First-principles data

Q: What does PBEsol give for fluorite-type nickel disilicide (pressure: 4 GPa)?
A: The DOS within ~0.2 eV of E$_{F}$ is 0.295 states/eV per atom and the ⟨v$_{F}$⟩ is 6.422 10⁵ m/s.